Simulation summary

[optB88-vdW] fluorite-type lanthanum dihydride: single-crystal elastic constant C44 = 49.26 GPa, Poisson's ratio (Voigt–Reuss–Hill average) = 0.287, longitudinal sound velocity v_l (polycrystalline) = 4.739 km s⁻¹, polycrystalline shear wave velocity = 2.589 km s⁻¹, Debye temperature from elastic constants = 348.3 K; vs expt.: Debye temperature 243 K
[PBE+D3] Cd2STe [P3m1]: single-crystal elastic constant C44 = 9.07 GPa, Poisson's ratio (Voigt–Reuss–Hill average) = 0.386, longitudinal sound velocity v_l (polycrystalline) = 3.419 km s⁻¹, polycrystalline shear wave velocity = 1.474 km s⁻¹, Debye temperature from elastic constants = 159.5 K
[PBEsol] ordered Sn0.25Si0.25Ge0.5 [No. 115]: single-crystal elastic constant C44 = 49.41 GPa
[MACE-MPA-0 (machine-learned potential)] ordered In0.6Al0.4P [No. 160]: single-crystal elastic constant C44 = 29.39 GPa, Poisson's ratio (Voigt–Reuss–Hill average) = 0.311, empirically estimated Vickers hardness = 5.237 GPa, longitudinal sound velocity v_l (polycrystalline) = 5.760 km s⁻¹, polycrystalline shear wave velocity = 3.018 km s⁻¹, Debye temperature from elastic constants = 347.8 K
[MACE-MPA-0 (machine-learned potential)] NaHgP [No. 129]: single-crystal elastic constant C44 = 10.51 GPa, Poisson's ratio (Voigt–Reuss–Hill average) = 0.438, longitudinal sound velocity v_l (polycrystalline) = 2.798 km s⁻¹, polycrystalline shear wave velocity = 0.928 km s⁻¹, Debye temperature from elastic constants = 109.4 K
[PET-OMat-S (machine-learned potential)] Ti4SiN3 [No. 194]: single-crystal elastic constant C44 = 155.3 GPa, Poisson's ratio (Voigt–Reuss–Hill average) = 0.258, longitudinal sound velocity v_l (polycrystalline) = 8.896 km s⁻¹, polycrystalline shear wave velocity = 5.084 km s⁻¹, Debye temperature from elastic constants = 756.2 K
[GFN1-xTB (tight binding)] ordered Sn0.125Si0.875 [No. 115]: single-crystal elastic constant C44 = 45.29 GPa, Poisson's ratio (Voigt–Reuss–Hill average) = 0.294, empirically estimated Vickers hardness = 5.881 GPa, longitudinal sound velocity v_l (polycrystalline) = 6.858 km s⁻¹, polycrystalline shear wave velocity = 3.703 km s⁻¹, Debye temperature from elastic constants = 432.4 K
[MACE-MPA-0 (machine-learned potential)] Li6CdO4 [P42/nmc]: single-crystal elastic constant C44 = 34.41 GPa, Poisson's ratio (Voigt–Reuss–Hill average) = 0.279, longitudinal sound velocity v_l (polycrystalline) = 6.519 km s⁻¹, polycrystalline shear wave velocity = 3.611 km s⁻¹, Debye temperature from elastic constants = 552.0 K
[revPBE] TaIr3 [No. 221], in the ZrIr3 lattice: single-crystal elastic constant C44 = 211.8 GPa, Poisson's ratio (Voigt–Reuss–Hill average) = 0.216, longitudinal sound velocity v_l (polycrystalline) = 4.996 km s⁻¹, polycrystalline shear wave velocity = 3.006 km s⁻¹, Debye temperature from elastic constants = 393.8 K
[GFN1-xTB (tight binding)] Sn5Ge4C [No. 160]: single-crystal elastic constant C44 = 17.40 GPa
[PET-OMat-S (machine-learned potential)] BaCa2As2 [No. 164]: single-crystal elastic constant C44 = 27.39 GPa
[PET-OMat-S (machine-learned potential)] ordered ZnS0.8Se0.2 [No. 160]: single-crystal elastic constant C44 = 27.79 GPa, Poisson's ratio (Voigt–Reuss–Hill average) = 0.290, longitudinal sound velocity v_l (polycrystalline) = 5.085 km s⁻¹, polycrystalline shear wave velocity = 2.767 km s⁻¹, Debye temperature from elastic constants = 333.7 K